First-principles data

Nb8Ni2PdSb4 (space group #121), argon at an interstitial site by DFT (r2SCAN) → volume change on inserting one Ar atom 28.2 Å³, ΔM_tot of the cell on adding one Ar atom 0.00 μB